Within r2SCAN+rVV10, a lone H₂O molecule on free-standing graphene with an N_4-divacancy complex, i.e. 4 rim atoms replaced by N (in the van der Waals well) (remark: the molecule can also react with the sheet) is found to have a maximal single-atom displacement in the host sheet of 0.34 angstrom and a total magnetization of 0.00 μB.